Q: What does DFT (r2SCAN) give for a neutral Pd-on-Ni antisite in PdNi3GeSi3 (R3) (32-atom cell, from the pure elements)?
A: The E_f is 0.2 eV.

Q: What does MACE-MPA-0 (machine-learned potential) give for a neutral Al vacancy (12-fold site) in Al6BaPt4 (P-6m2) (relative to the pure elements, supercell of 33 atoms)?
A: The E_f is 1.8 eV.

Q: What does r2SCAN+SOC give for Ir3CuZn4 (I4/mmm) (remark: doubtful: it includes the strain energy of another functional's geometry)?
A: The formation energy from the elements is -0.2 eV per atom.

Task: estimate the DFT (PBEsol) result for substitutional N on the O site in HfMg2O4 (Fd-3m) (12.5% N doping).
Answer: computed widest DOS gap near the Fermi level E_F 3.059 eV and computed gap between the highest occupied and lowest unoccupied levels 0.000 eV

Task: estimate the r2SCAN+D3(BJ) result for Zr substituting for Ti in TiCl2 (Fmm2) (1 in 12).
Answer: energy of substitution -0.5 eV

Task: estimate the MS-PBEl result for a neutral Au vacancy (6-fold site) in Au5AgGa2 (I4/mcm) (32-atom cell, from the pure elements) (remark: doubtful: it includes the strain energy of another functional's geometry).
Answer: E_f 0.3 eV

Task: estimate the r2SCAN+SOC result for neutral antisite Pd on the Te sublattice (5-fold site) in LaPd6Te2 (Cm) (relative to the pure elements, supercell of 36 atoms) (remark: doubtful: it includes the strain energy of another functional's geometry).
Answer: E_f 2.4 eV

Task: estimate the DFT (PBEsol) result for a film with its surfaces parallel to the (11-20) planes of HfTe (~7 Å thick, outermost Te replaced by S).
Answer: average DOS within approximately ±0.2 eV of the Fermi level 0.518 states/eV per atom

Q: What does r2SCAN+D3(BJ)+SOC give for a (100)-oriented Br4Cs5H surface (I4/mmm) (thickness t = 10.1 Å) (remark: doubtful: it includes the strain energy of another functional's geometry)?
A: The surface energy per unit area is 0.2 J m⁻².

Task: estimate the DFT (PBEsol) result for a (110)-oriented NiPS surface (P21/c) (thickness t = 7.7 Å).
Answer: vacuum work function 5.1 eV

Q: What does DFT (PBEsol) give for C8Si5Ti3 (Pm)?
A: The computed widest DOS gap near the Fermi level E_F is 1.163 eV and the computed gap between the highest occupied and lowest unoccupied levels is 1.163 eV.

Q: What does DFT (PBEsol) give for substitutional Sc on the Pd site (site 2 of 2) in TiAl3-type InPd3 (I4/mmm) (sublattice concentration 1/24)?
A: The energy of substitution is -1.4 eV.

Q: What does SevenNet-l3i5 (machine-learned potential) give for the neutral C interstitial in Au3Pt (Pmm2) (supercell of 32 atoms, under platinum-rich conditions)?
A: The E_f is 2.4 eV.

Task: estimate the DFT (r2SCAN) result for a film with its surfaces parallel to the (100) planes of Al2CaZn2 (~8 Å thick, outermost Al replaced by Ge) (remark: doubtful).
Answer: average DOS within approximately ±0.2 eV of the Fermi level 0.304 states/eV per atom

Task: estimate the SCAN+rVV10 result for a (100)-oriented FeGaPt2 surface (I4/mmm) (thickness t = 3.9 Å).
Answer: vacuum work function 5.1 eV

Q: What does DFT (r2SCAN) give for Ta7Ag (Im-3m) (remark: doubtful: two programs disagree under PBEsol)?
A: The real refractive index (589 nm) is 2.797, the optical extinction coefficient at a wavelength of 589 nm is 3.812 and the optical extinction coefficient at a wavelength of 193 nm is 2.726.

Q: What does HSEsol give for Co4Pd (R-3m) (remark: doubtful: the cells may be in different spin or electronic states, so their differences needn't come from the stated change)?
A: The net magnetic moment μ is 1.7 Bohr magnetons per atom.

Q: What does DFT (r2SCAN) give for NbTi (P4/nmm)?
A: The mean atomic volume is 18 Å³/atom.

Task: estimate the hybrid DFT (HSE06) result for a neutral Mo vacancy (next to 2 Ta and 6 W) in Mo6TaW5 (Immm) (relative to the pure elements, supercell of 24 atoms) (remark: doubtful: it includes the strain energy of another functional's geometry).
Answer: E_f 4.0 eV

Q: What does DFT (r2SCAN) give for a (110)-oriented FePt5 surface (P4/mmm) (thickness t = 7.7 Å)?
A: The vacuum work function is 5.4 eV.

Task: estimate the PBEsol+DMFT result for the (110) surface of HfNbMn2 (P4/mmm) (8.7 Å film).
Answer: largest local d moment surviving at long times in the paramagnet 1.391 μB, maximum short-time (τ = 0) d-shell moment 2.400 μB and quasiparticle mass renormalization 1.993

Q: What does DFT (r2SCAN) give for substitutional C on the N site in HfMoN (P4/nmm) (sublattice concentration 1/8)?
A: The average DOS within approximately ±0.4 eV of the Fermi level is 0.403 states/eV per atom.

Q: What does HSEsol give for a (110)-oriented CuHfPd surface (I4mm) (thickness t = 9.5 Å)?
A: The computed band gap is 0.0 eV.

Task: estimate the optB88-vdW result for a neutral Cd vacancy in CdHg3S2Te2 (R3m) (relative to the pure elements, supercell of 32 atoms) (remark: doubtful: it includes the strain energy of another functional's geometry).
Answer: E_f 1.0 eV